Formula & Symmetry & Case & Theory & Mean density of states in a window of roughly ±0.4 eV centred on E_F [states/eV per atom] \\
\hline
TaWMoP3 & Pmm2, No. 25 & neutral tantalum vacancy defect (Vac_Ta) (site 1 of 2), calculated in a cell of 48 atoms & r2SCAN & 0.350 \\
La8Rh5Ag & I-4, No. 82 & palladium replacing rhodium (Pd_Rh) (site 2 of 2), on 1 of 10 sublattice sites & HSE06 & 0.543 \\
MgTiCu4In2 & P4/mmm, No. 123 & palladium replacing copper (Pd_Cu), on 1 of 16 sublattice sites & PBEsol & 0.355 \\
Bi2AsSe & R-3m & neutral As-on-Bi antisite, 28-atom cell & LAK & 0.460 \\